- MgO [Fm-3m], Ni on Mg's site, charge +2: r2SCAN Ni displacement from the ideal lattice site 0.00 Å
- c-diindium trioxide, Ni substituting for In (Ni_In), In site with S₆ symmetry, charge state +1: r2SCAN Ni displacement from the ideal lattice site 0.00 Å